LaCd(111) (Pm-3m) covered by YPt3(111) (Pm-3m); r2SCAN+rVV10; work of separation: 3.20 J/m^2; shortest interfacial contact distance: 2.76 Å; interfacial contact potential: 0.486 eV
Y2MoO6(100) (C2/c) covered by barium peroxide (001) (I4/mmm); r2SCAN+rVV10; work of separation: 0.904 J/m^2; shortest interfacial contact distance: 2.25 Å; interface dipole Δ: -0.437 eV
boron nitride (110) (F-43m) covered by strontium peroxide (001) (I4/mmm); r2SCAN+rVV10; work of separation: 0.408 J/m^2; shortest interfacial contact distance: 2.58 Å; interface dipole Δ: -0.109 eV
BaMg2P2(0001) (P-3m1) covered by copper(111) (Fm-3m); r2SCAN+rVV10 (remark: this method failed a lab check: work of separation); work of separation: 1.43 J/m^2